First-principles data

Formula, Symmetry, System, Functional, Lowest optical phonon at the zone centre (negative if imaginary) [cm⁻¹]
rhombohedral Bi, R-3m, under biaxial strain of -1.6% in the (11-20) plane, DFT-LDA, 55.74